Calculated properties

GGA-PBEsol gives SrCaRu2O6 (I-42m) (remark: doubtful: it includes the strain energy of another functional's geometry) an E_f of -2.0 eV per atom.
WC gives SnNaSb (#129) an E_f of -0.1 eV per atom.
SevenNet-l3i5 (machine-learned potential) predicts that TiTaS3Te (#156) (remark: doubtful: it includes the strain energy of another functional's geometry) has an E_f of -0.9 eV per atom.
GGA-PBEsol gives HfNb3Si4 (Pm) an E_f of -0.7 eV per atom.
r²SCAN predicts that SnHfPb2O6 (#123) (remark: doubtful: it includes the strain energy of another functional's geometry) has an E_f of -2.3 eV per atom.
GGA-PBEsol gives Ga3AlPb4Si4H4 (#156) an E_f of 0.2 eV per atom.
GGA-PBEsol gives CaZnC2O6 (R-3) an E_f of -1.9 eV per atom.
PET-OMAD-S (machine-learned potential) predicts that Mo2WN3 (#36) has an E_f of -0.6 eV per atom.
r²SCAN predicts that K2TaSbO6 (Fm-3m) has an E_f of -2.3 eV per atom.
PW91 gives beta-dicopper selenide an E_f of 0.1 eV per atom. As measured, it has a formation enthalpy of -55 kJ/mol (α cubic).
r²SCAN gives MoHfC (#62) (remark: doubtful: it includes the strain energy of another functional's geometry) an E_f of -0.5 eV per atom.
GGA-PBE gives Ti3SrBa2O9 (#25) an E_f of -3.1 eV per atom.
PBE+D3(BJ) predicts that W3NbSe6Te2 (#6) has an E_f of -0.5 eV per atom.
PET-OMAD-S (machine-learned potential) gives AlAu (#11) an E_f of -0.4 eV per atom. In the lab, AlAu (phase not stated) shows a formation enthalpy of -18.5 kcal/mol (298 K).
PET-OMat-S (machine-learned potential) predicts that Na2Li2SeTe (P4mm) has an E_f of -1.1 eV per atom.
GGA-PBE gives Hf3Ge3N8 (Imm2) (remark: doubtful: it includes the strain energy of another functional's geometry) an E_f of -0.6 eV per atom.
MACE-MPA-0 (machine-learned potential) gives Mn3W3B4 (#38) an E_f of -0.4 eV per atom.
optB88-vdW gives B2NSb (#187) an E_f of 1.6 eV per atom.
r²SCAN gives NiCo2Rh (#156) (remark: doubtful: it includes the strain energy of another functional's geometry) an E_f of 0.0 eV per atom.
MACE-MPA-0 (machine-learned potential) predicts that TiSiC2 (#156) has an E_f of -0.1 eV per atom.
r²SCAN predicts that SrCa2MgGe2 (Pmn21) (remark: doubtful: it includes the strain energy of another functional's geometry) has an E_f of -0.6 eV per atom.
PET-OMAD-S (machine-learned potential) predicts that InBP2 (#156) has an E_f of 0.1 eV per atom.
GGA-PBE predicts that AlGa2P2As (#119) has an E_f of -0.5 eV per atom.
GGA-PBE gives MgSiNi3 (#221) an E_f of 0.0 eV per atom.
rev-vdW-DF2 predicts that PtCrTe4 (#10) has an E_f of -0.2 eV per atom.
PET-OMat-S (machine-learned potential) gives Pd2Ir2GeSi (#156) an E_f of -0.3 eV per atom.
GGA-PBE predicts that Hf2CO (#166) has an E_f of -1.8 eV per atom.
GGA-PBE gives BiPbPdCo (#38) an E_f of 0.1 eV per atom.
DFT-LDA predicts that ordered Sn0.5Ge0.5 (#194) has an E_f of 0.2 eV per atom.
SevenNet-0 (machine-learned potential) predicts that Zn2GeTe3 (#156) (remark: doubtful: it includes the strain energy of another functional's geometry) has an E_f of -0.3 eV per atom.
GGA-PBEsol gives SnInO3Br (#47) an E_f of -1.1 eV per atom.
GGA-PBE predicts that PdNi3 (#59) has an E_f of 0.1 eV per atom.